First-principles data

monoclinic TiNb₁₀ (C2/m, no. 12), substitutional Ta on the Nb site (site 1 of 5), sublattice concentration 1/30
functional: GGA-PBEsol
density of states within about 0.4 eV of the Fermi level: 1.439 states/eV per atom